Simulation summary

According to r²SCAN on HSE06 geometries, a W–Ca defect pair (W(Hf)–Ca(Hf)) in m-HfO2 (charge -1, spin 1/2, about C1 symmetry, nucleus: O with 1 W at 1.91 Å, 1 Hf at 2.03 Å and 1 Ca at 2.22 Å, 1.91 Å from the atom with the most spin) (remark: the sign means little, as η is near 1) has a ¹⁷O quadrupolar coupling constant C_Q of 3.03 MHz. At the r²SCAN on HSE06 geometries level, Ni on Zr's site in monoclinic ZrO2 in P21/c (charge +2, spin 1, about C1 symmetry, nucleus: O with 1 Ni at 2.00 Å and 3 Zr at 2.19 to 2.66 Å, 2.93 Å from the atom with the most spin) (remark: a lower, rearranged state exists) shows a ¹⁷O quadrupolar coupling constant C_Q of -5.24 MHz and a spin density integrated over the atom's Voronoi cell of 0.098 electrons.